Computed values

formula	space group	system	theory	remark	result
Mg₂Cu	Fddd, No. 70	upper face (011), I along [100], single grain, diffuse surfaces (p = 0), lattice axes ordered a < b < c	r2SCAN + a Boltzmann size-effect model	not checked against measurements; its bulk resistivity comes from a calculation that missed its lab check	square-wire resistivity at 295 K (5 nm wide) 25.7 μΩ cm; square-wire resistivity at 295 K (10 nm wide) 15.5 μΩ cm; square-wire resistivity at 295 K (20 nm wide) 10.3 μΩ cm
wurtzite Al0.67Sc0.33N with B on 8.33% of the cation sites	-	(0001) film at -3% biaxial strain, one quasi-random Al28Sc16B4N48 cell, single domain	DFT-LDA	the same calculation in r2SCAN+rVV10 missed its lab check	piezoelectric constant d33,f of a clamped film (along its normal) 6.38 pm/V
hydroxylated α-Al2O3(0001), with 15.3 bridging OH per nm²	-	Cl atom (in Cl2Hf; bonded to Hf) of the adsorbed product of the step O-H* + O-HfCl3* → (O)2HfCl2* + HCl (earlier: HfCl4 binds at O-H and loses Cl as HCl), coverage 0.73 per nm²	r2SCAN+rVV10	the product may have lower forms	bond length Cl-Hf 2.41 Å; height above the adsorbate-free surface's top heavy atom 3.0 Å
reaction TaH3(Cp)* → TaH3* + (Cp)* on Si-terminated TaSi2(10-12)	-	-	RPBE//rev-vdW-DF2	this method puts whole depositions too far uphill; the surface itself rearranges	reaction energy (each species adsorbed separately) 1.49 eV
HfO₂ (polar orthorhombic, Pca2_1) co-doped with Gd on 12.5% and Ge on 6.25% of cation sites, with charge-compensating vacancies on 3.12% of the O sublattice	-	σ = 0, Hf₂₆Gd₄Ge₂O₆₂ SQS (one configuration), lowest path found for P reversal of 32 f.u., no constraint on the path	DFT-LDA	not checked against measurements	switching barrier 108.0 meV per formula unit
amorphous SiO₂ surface model (OH coverage = 4.1 nm⁻²)	-	band of the Si-H stretch of SiH bonded to two Cl and O (one mode per cell) at the reacting site before the step O-SiHCl2* + H2O → O-SiHCl(OH)* + HCl (earlier: SiHCl3 binds at O-H and loses Cl as HCl), 1.5 nm² surface cell	r2SCAN+rVV10	such values missed their lab check in r2SCAN+rVV10; one small patch, and a learned potential made the glass	harmonic wavenumber 2324 cm-1; anharmonic wavenumber (Morse estimate) 2248 cm-1; harmonic wavenumber with D in place of H 1674 cm-1
InGaZnO₄ in the amorphous phase	-	O atom (bonded to 2 Ga and 1 Zn; 3.82 Å from the defect) at interstitial H (charge -1; as H on metal; nearest metals Ga at 1.8 Å, In at 2.0 Å, Ga at 2.9 Å, In at 2.9 Å and In at 3.0 Å)	r2SCAN meta-GGA	such values missed their lab check; a learned potential made the glass; usually not the lowest form at this charge	quadrupole coupling C_Q of ¹⁷O 4.65 MHz; field-gradient asymmetry η 0.55
N_O in amorphous In-Zn oxide (In:Zn = 1:2)	-	on O site, pre-defect bond distances 1.96 Å to Zn and 2.22/2.23/2.26 Å to In	DD-PBE0	a learned potential made the glass; not checked against measurements, and a related check on crystals missed; a single hole may be bound too weakly; one site in one model	transition level below conduction band (+1/0) 1.17 eV; transition level below conduction band (0/-1) 1.18 eV; transition level above valence band (+1/0) 1.50 eV; transition level above valence band (0/-1) 1.48 eV
TiH₂(SH) + H⁺ + 2e⁻ channel in the electron ionization of gas-phase TiH₃(SH)	-	-	B2GP-PLYP-D3(BJ)//ωB97X-D3(BJ)	not checked against measurements	thermochemical threshold energy at 0 K 15.89 eV
the gas-phase dissociative ionization e⁻ + dioxane → C4H7O2⁺ (SMILES [CH]1COCCO1) + H + 2 e⁻	-	parent molecule: 1,4-dioxane	PBE0-D3(BJ)//ωB97X-D3(BJ)	-	thermochemical threshold energy at 0 K 10.38 eV
non-crystalline In-Zn oxide of metal composition In:Zn = 1:1	-	Zn atom (bonded to 4 O; 3.14 Å from the defect) at an O vacancy holding two H (charge 0; as two H on metals; the missing O was bonded to 2 In and 1 Zn; nearest metals Zn at 1.9 Å, In at 2.0 Å, In at 2.1 Å, In at 3.1 Å and In at 3.4 Å)	LAK on r2SCAN geometries	such values missed their lab check; a learned potential made the glass; includes a lasting rearrangement of the glass	quadrupole coupling C_Q of ⁶⁷Zn 29.6 MHz
monoclinic HfO₂	P2₁/c, No. 14	Pd_{Hf}, spin magnetic moments of 0 and 1 μB in charge states -2 and -3, respectively	r2SCAN meta-GGA	-	mass-weighted displacement ΔQ between the charge states (-2/-3) 1.97 amu^½ Å; largest displacement of an atom between the charge states (-2/-3) 0.19 Å